Calculated properties

an O vacancy in amorphous InGaZnO4 of low density (5.53 g/cm³), mean over samples | HSE06 (remark: a learned potential made the glass; not checked against measurements) | migration energy for long-range transport measured from the global-minimum site, charge state +2 1.43 eV
interstitial H in amorphous In-Zn oxide (In:Zn = 1:1), mean over samples | r2SCAN (remark: a learned potential made the glass; the activation energy is too high, to judge by measurements) | migration energy for long-range transport measured from the global-minimum site, charge state +1 1.23 eV
an O vacancy in amorphous Ga-Zn oxide (Ga:Zn = 1:5), 150-atom sample no. 7 | HISS (remark: a learned potential made the glass; not checked against measurements; corrected for the glass's own relaxation) | migration energy for long-range transport measured from the global-minimum site, charge state +2 1.70 eV
oxygen vacancy in amorphous In–Ga–Zn–O (In:Ga:Zn = 2:3:1), S8 (174-atom structural model) | HSE06 (remark: a learned potential made the glass; not checked against measurements; corrected for the glass's own relaxation) | migration energy for long-range transport measured from the global-minimum site, charge state +2 1.13 eV
an O vacancy in amorphous In-Ga-Zn oxide (In:Ga:Zn = 1:4:1), 174-atom sample no. 3 | HSE06 (remark: a learned potential made the glass; not checked against measurements) | migration energy for long-range transport measured from the global-minimum site, charge state +2 1.45 eV
H_i in a-In-Ga-Zn-O (In:Ga:Zn = 4:2:3), S2 (168-atom structural model) | DD-PBE0 (remark: a learned potential made the glass; the activation energy is too high, to judge by measurements) | migration energy for long-range transport measured from the global-minimum site, charge state +1 1.49 eV
interstitial H in amorphous In-Ga-Zn oxide (In:Ga:Zn = 2:1:3), 162-atom sample no. 4 | HSE06 (relaxed in HSE06) (remark: a learned potential made the glass; the activation energy is too high, to judge by measurements) | migration energy for long-range transport measured from the global-minimum site, charge state +1 1.31 eV
H interstitial in amorphous In-Ga-O (In:Ga = 2:1), S1 (180-atom structural model) | r2SCAN (remark: a learned potential made the glass; the activation energy is too high, to judge by measurements) | migration energy for long-range transport measured from the global-minimum site, charge state +1 1.41 eV
H_i in a-In-Ga-Zn-O (In:Ga:Zn = 3:2:1), S4 (174-atom structural model) | HISS (remark: a learned potential made the glass; the activation energy is too high, to judge by measurements) | migration energy for long-range transport measured from the global-minimum site, charge state +1 1.56 eV
interstitial H in amorphous In-Zn oxide (In:Zn = 1:2), mean over samples | r2SCAN (remark: a learned potential made the glass; the activation energy is too high, to judge by measurements) | migration energy for long-range transport measured from the global-minimum site, charge state +1 1.32 eV
oxygen vacancy in amorphous In–Ga–Zn–O (In:Ga:Zn = 2:1:1), S7 (171-atom structural model) | r2SCAN (remark: a learned potential made the glass; not checked against measurements; corrected for the glass's own relaxation) | migration energy for long-range transport measured from the global-minimum site, charge state +2 1.29 eV
an O vacancy in amorphous Ga-Zn oxide (Ga:Zn = 1:2), 156-atom sample no. 4 | HSE06 (remark: a learned potential made the glass; not checked against measurements) | migration energy for long-range transport measured from the global-minimum site, charge state +2 1.88 eV
oxygen vacancy in amorphous In–Ga–Zn–O (In:Ga:Zn = 4:1:1), S3 (174-atom structural model) | HSE06 (relaxed in HSE06) (remark: a learned potential made the glass; not checked against measurements) | migration energy for long-range transport measured from the global-minimum site, charge state +2 1.04 eV
H interstitial in amorphous In-Zn-O (In:Zn = 2:1), sample average | DD-PBE0 (remark: a learned potential made the glass; the activation energy is too high, to judge by measurements) | migration energy for long-range transport measured from the global-minimum site, charge state +1 1.39 eV
oxygen vacancy (V_O) in a-Ga₂O₃, S2 (180-atom structural model) | r2SCAN (remark: a learned potential made the glass; not checked against measurements) | migration energy for long-range transport measured from the global-minimum site, charge state +2 1.85 eV
O vacancy in amorphous In–Ga–O with a cation ratio In:Ga of 1:1, S2 (180-atom structural model) | r2SCAN (remark: a learned potential made the glass; not checked against measurements; corrected for the glass's own relaxation) | migration energy for long-range transport measured from the global-minimum site, charge state +2 1.21 eV
oxygen vacancy in amorphous In–Ga–Zn–O (In:Ga:Zn = 3:1:2), S3 (168-atom structural model) | HISS (remark: a learned potential made the glass; not checked against measurements; the highest saddle's energy is only estimated; corrected for the glass's own relaxation) | migration energy for long-range transport measured from the global-minimum site, charge state +2 1.75 eV
an O vacancy in amorphous In-Ga-Zn oxide (In:Ga:Zn = 5:1:3), 168-atom sample no. 3 | HSE06 (relaxed in HSE06) (remark: a learned potential made the glass; not checked against measurements) | migration energy for long-range transport measured from the global-minimum site, charge state +2 1.61 eV
interstitial H in amorphous In-Ga-Zn oxide (In:Ga:Zn = 1:3:6), 154-atom sample no. 3 | HSE06 (relaxed in HSE06) (remark: a learned potential made the glass; the activation energy is too high, to judge by measurements) | migration energy for long-range transport measured from the global-minimum site, charge state +1 1.27 eV
interstitial H in amorphous In-Ga oxide (In:Ga = 1:5), 180-atom sample no. 8 | HSE06 (relaxed in HSE06) (remark: a learned potential made the glass; the activation energy is too high, to judge by measurements) | migration energy for long-range transport measured from the global-minimum site, charge state +1 1.35 eV
oxygen vacancy (V_O) in a-In₂O₃, S7 (180-atom structural model) | HSE06 (remark: a learned potential made the glass; not checked against measurements; corrected for the glass's own relaxation) | migration energy for long-range transport measured from the global-minimum site, charge state +2 1.56 eV
H interstitial in amorphous In-Zn-O (In:Zn = 1:5), S6 (150-atom structural model) | HISS (remark: a learned potential made the glass; the activation energy is too high, to judge by measurements) | migration energy for long-range transport measured from the global-minimum site, charge state +1 1.07 eV
oxygen vacancy in amorphous In–Ga–Zn–O (In:Ga:Zn = 10:1:1), S7 (177-atom structural model) | r2SCAN (remark: a learned potential made the glass; not checked against measurements; the highest saddle's energy is only estimated; corrected for the glass's own relaxation) | migration energy for long-range transport measured from the global-minimum site, charge state +2 1.15 eV
interstitial H in amorphous In-Ga-Zn oxide (In:Ga:Zn = 1:3:2), 168-atom sample no. 3 | HSE06 (relaxed in HSE06) (remark: a learned potential made the glass; the activation energy is too high, to judge by measurements) | migration energy for long-range transport measured from the global-minimum site, charge state +1 1.84 eV
oxygen vacancy in amorphous In–Ga–Zn–O (In:Ga:Zn = 1:1:2), S8 (162-atom structural model) | DD-PBE0 (remark: a learned potential made the glass; not checked against measurements; corrected for the glass's own relaxation) | migration energy for long-range transport measured from the global-minimum site, charge state +2 1.31 eV
interstitial H in amorphous Ga-Zn oxide (Ga:Zn = 5:1), 174-atom sample no. 2 | r2SCAN (remark: a learned potential made the glass; the activation energy is too high, to judge by measurements) | migration energy for long-range transport measured from the global-minimum site, charge state +1 0.92 eV
H interstitial in amorphous Ga-Zn-O (Ga:Zn = 1:1), S6 (162-atom structural model) | HISS (remark: a learned potential made the glass; the activation energy is too high, to judge by measurements) | migration energy for long-range transport measured from the global-minimum site, charge state +1 1.48 eV
interstitial H in amorphous In-Ga-Zn oxide (In:Ga:Zn = 1:1:4), mean over samples | HISS (remark: a learned potential made the glass; the activation energy is too high, to judge by measurements) | migration energy for long-range transport measured from the global-minimum site, charge state +1 1.47 eV
H_i in a-In-Ga-Zn-O (In:Ga:Zn = 1:2:1), S3 (171-atom structural model) | r2SCAN (remark: a learned potential made the glass; the activation energy is too high, to judge by measurements) | migration energy for long-range transport measured from the global-minimum site, charge state +1 1.44 eV
interstitial H in amorphous In-Ga-Zn oxide (In:Ga:Zn = 5:1:6), 162-atom sample no. 3 | r2SCAN (remark: a learned potential made the glass; the activation energy is too high, to judge by measurements) | migration energy for long-range transport measured from the global-minimum site, charge state +1 1.36 eV
O vacancy in amorphous In–Zn–O with a cation ratio In:Zn of 5:1, S7 (174-atom structural model) | HISS (remark: a learned potential made the glass; not checked against measurements; the highest saddle's energy is only estimated; corrected for the glass's own relaxation) | migration energy for long-range transport measured from the global-minimum site, charge state +2 0.86 eV